DFT results

PBEsol+D3(BJ) predicts that BiBaNa (#216) has a shear modulus (VRH average) of 9.15 GPa, an E_Hill of 24.39 GPa, a second-order elastic constant C11 of 40.13 GPa, a second-order elastic constant C12 of 16.44 GPa and a second-order elastic constant C44 of 7.69 GPa. PET-OMat-S (machine-learned potential) gives La2SrSe3 (#164) a shear modulus (VRH average) of 28.28 GPa, an E_Hill of 72.34 GPa, a second-order elastic constant C11 of 88.88 GPa, a second-order elastic constant C12 of 30.94 GPa, a second-order elastic constant C13 of 42.60 GPa and a second-order elastic constant C33 of 80.77 GPa.